TlAlPAs in Cc by r2SCAN -> average volume per atom 24.9 A^3/atom